Simulation summary

[r2SCAN] TaPt [R-3m, No. 166]: density of states within about 0.2 eV of the Fermi level = 0.718 states/eV per atom, mean Fermi velocity = 5.810 10⁵ m/s, Drude plasma energy (mean over directions) = 6.926 eV, Drude plasma energy (in the basal plane) = 7.736 eV, Drude plasma energy (along c) = 4.920 eV, resistivity times mean free path, ρλ (mean over directions) = 7.453 10⁻¹⁶ Ω m²
[r2SCAN] wurtzite AlSb, -1.5% biaxial strain in the (0001) plane: lowest optical phonon at the zone centre (negative if imaginary) = 50.55 cm⁻¹, mean lattice thermal conductivity at 300 K = 48.73 W/(m K), lattice thermal conductivity across the c axis at 300 K = 48.68 W/(m K), lattice thermal conductivity along the c axis at 300 K = 48.83 W/(m K), mean lattice thermal conductivity at 300 K with a single isotope of each element = 50.31 W/(m K) [lab value: unstrained AlSb (F-43m): thermal conductivity 0.6 W/(cm K), or 60 W/(m K) (298 K, lattice part), thermal conductivity 0.57 W/(cm K), or 57 W/(m K) (300 K, lattice part); unstrained AlSb (zincblende, F-43m): thermal conductivity 0.56 W/(cm K) (300 K)]
[HSE06] Ta2MoAsP2 [Amm2, No. 38]: theoretical band gap = 0.0 eV
[r2SCAN] NaLaHfO4 [P4/nmm]: lowest optical phonon at the zone centre (negative if imaginary) = -69.54 cm⁻¹, mean electronic relative permittivity = 3.702, long-wavelength refractive index (mean over directions) = 1.924, birefringence (extraordinary less ordinary index) = -0.036
[r2SCAN+rVV10] SnO2 [Pbca, No. 61], +0.5% biaxial strain in the (001) plane: energy relative to the unstrained cell = 0.671 meV/atom, mean in-plane stress, positive in tension = 1.885 GPa
[r2SCAN] Mg2Ge2AsP3 [C2]: mean electronic relative permittivity = 8.763, long-wavelength refractive index (mean over directions) = 2.960
[PBEsol] cubic Mg2Si, -1% biaxial strain in the (001) plane: energy relative to the unstrained cell = 1.821 meV/atom, mean in-plane stress, positive in tension = -1.389 GPa
[r2SCAN] BeZn3S4 [I-42m]: formation energy = -1.0 eV/atom
[rVV10] Ti2S3Se [P-3m1]: formation energy = -1.4 eV/atom
[PET-OMAD-S (machine-learned potential)] Ti3Ir2Ga3 [P-62m, No. 189]: shear modulus (Hill average) = 67.56 GPa, Young's modulus (Hill average) = 177.2 GPa, elastic constant C11 = 230.9 GPa, elastic constant C12 = 135.8 GPa, elastic constant C13 = 104.8 GPa, elastic constant C33 = 257.0 GPa
[PBEsol] ScGe2 [Cmcm, No. 63], +3.6% uniaxial strain along [001]: lowest optical phonon at the zone centre (negative if imaginary) = 82.43 cm⁻¹
[r2SCAN] Cs2HgSe [Fm-3m, No. 225]: lowest optical phonon at the zone centre (negative if imaginary) = 39.71 cm⁻¹